ZrCrPt₆ (#123) by r2SCAN => ΔEf -0.7 eV per atom
MoMnFeZn (#216), -1.5% biaxial strain in the (001) plane by PBEsol => N(E) within ~0.2 eV of EF 0.944 states/eV per atom, average electron speed at the Fermi level 1.836 10⁵ m/s, spin polarization around the Fermi energy -75.64 %, largest local spin magnetic moment μ_spin 0.697 μ_B, magnetocrystalline anisotropy energy (positive for an easy axis) 0.012 meV atom⁻¹, E_MCA/V (easy axis positive) 0.161 MJ/m³